## Li2MgSi [F-43m]
PET-OMAD-S (machine-learned potential) results
cell volume per atom: 15.9 Å^3/atom